ordered AlSb0.75As0.25 in P-43m, No. 215, N at an interstitial site, an ordered alloy / r2SCAN+rVV10 / Q_Bader(N), q = +1 -2.03 e / Q_Bader(N), q = 0 -2.06 e / Q_Bader(N), q = -1 -2.09 e / Q_Bader(N), q = -3 -2.50 e
Zn4SeS3 in P-43m, N on Se's site, an ordered alloy / r2SCAN / Q_Bader(N), q = -1 -1.49 e
rhombohedral lanthanum aluminum oxide in R-3c, No. 167, N at an interstitial site / r2SCAN (remark: the guest may have taken a host atom's site) / Q_Bader(N), q = -3 -2.01 e